DFT results

compound & symmetry & case & method & remark & result \\
\hline
MnNiGa4 & P4/mmm & - & PET-OMat-S (machine-learned potential) & without LO-TO splitting & top optical phonon 269 cm⁻¹ \\
Ti10ON & P-1 & +1% uniaxial strain along [001] & HSE06 & - & density of states within about 0.4 eV of the Fermi level 0.463 states/eV per atom; energy relative to the unstrained cell 1.087 meV/atom; uniaxial stress, positive in tension 2.233 GPa \\
trigonal HfSn$_2$S$_2$Se$_4$ & P3m1, No. 156 & - & rev-vdW-DF2 & - & mean electron mass 0.42 electron masses \\
trigonal CdZnO$_2$ & P3m1, No. 156 & ε_[1-100] = -0.5%, uniaxial & r2SCAN & - & mean transverse strain 0.186 % \\
rhombohedral GaAl$_3$P$_3$As & R3m, No. 160 & - & LDA & - & bulk modulus 85 GPa \\
tetragonal Co$_4$CuAl$_5$ & P4/mmm, No. 123 & - & PBEsol & - & energy of formation -0.54 eV per atom \\
orthorhombic CoRu$_2$Al$_2$ & Imm2, No. 44 & - & mBEEF & - & density of states within about 0.2 eV of the Fermi level 0.670 states/eV per atom \\
monoclinic SrMg$_2$Ti$_2$O$_7$ & Cm, No. 8 & Cm ordering, 50% unlike pairs & HSE06 & - & density 4.215 g/cm³; mean distance to the nearest neighbour 1.952 Å; lattice constant a 5.781 Å; lattice constant b 16.22 Å; lattice constant c 5.782 Å; β of the conventional cell 90.31 ° \\
RePd7Pt & Imm2 & - & PBEsol & - & density of states within about 0.2 eV of the Fermi level 1.058 states/eV per atom \\
hexagonal Lu$_2$AsTe & P6$_3$/mmc, No. 194 & - & PBEsol+SOC & - & density of states within about 0.2 eV of the Fermi level 0.419 states/eV per atom \\
trigonal PbMgSnS$_3$ & P3m1, No. 156 & - & MS0 & - & energy of formation -0.74 eV per atom \\
lithium niobate-type ZnGeO$_3$ & - & - & SevenNet-l3i5 (machine-learned potential) & - & energy of formation -1.48 eV per atom \\
tetragonal KLiCrO$_4$ & I-4, No. 82 & +1% biaxial strain parallel to (001) & MGGAC & doubtful & hole mass (harmonic mean over directions) 6.440 m_e \\
tetragonal MnCu$_5$As & P4/mmm, No. 123 & under 20 GPa & PBEsol & - & net moment 0.53 μB per atom \\
orthorhombic Rb$_3$ReO$_4$ & Imm2, No. 44 & - & AM05 & doubtful & hole mass (harmonic mean over directions) 3.353 m_e \\
orthorhombic MoCoGe & Pnma, No. 62 & - & PBEsol & - & energy of formation -0.22 eV per atom \\